{"compound": "GeSe2 in the amorphous state", "system": "reaction Se-Se + H2 → Se-H + H-Se of one molecule with one Se-Se bond, at one 2.41 Å bond picked for a low transition state, with the attacked Se bonded to 1 Ge and 1 Se, and the leaving Se to 1 Se and 1 Ge at an angle of 96° to the bond", "method": "r²SCAN+rVV10", "remark": "a learned potential made the glass", "zero-point correction to the energy of the molecule beside the bond before it reacts (relative to the free gas and the empty glass) [eV]": 0.07, "zero-point correction to the transition-state energy (relative to the free gas and the empty glass) [eV]": 0.07}